According to PBEsol, Cu2CdSnTe3S [Cm] has a formation energy of -0.22 eV/atom. According to r²SCAN, ordered Rb0.5Na0.5MgAs [P4mm] has a formation energy of -0.79 eV/atom.